DFT results

A vanadium substitutional on Si complexed with H at an interstitial site in 4H-silicon carbide (4H polytype, charge -1, spin 1/2, on the hexagonal site of Si, about Cs symmetry, nucleus: C with 3 Si at 1.85 to 1.88 Å and 1 V at 1.97 Å, 1.97 Å from the atom with the most spin) was studied in r²SCAN on HSE06 geometries (remark: in a test radical the isotropic part was over 25% off the all-electron value), where its isotropic ¹³C hyperfine coupling a equals -17.2 MHz and its axial ¹³C hyperfine coupling b (A∥ = a + 2b) equals -0.69 MHz.

Within DD-PBE0 on HSE06 geometries, a substitutional Hg atom (Hg(C)) in carbon (C) in Fd3̄m (charge +1, spin 3/2, about Td symmetry, nucleus: C with 4 C at 1.52 to 1.54 Å, 3.66 Å from the atom with the most spin, mean of 12 alike) is found to have an isotropic ¹³C hyperfine coupling a of 2.21 MHz, an axial ¹³C hyperfine coupling b (A∥ = a + 2b) of 0.57 MHz and a net spin on the atom (in its Voronoi cell) of 0.010 electrons.